DFT results

At the PBE0-D3(BJ) level, the gas-phase reaction Si(SiMe3)Cl3 → SiCl3 + SiMe3 shows a bond dissociation enthalpy at 298 K of 335.6 kJ mol⁻¹ and a reaction entropy at 298 K and 1 bar of 183 J/(mol K).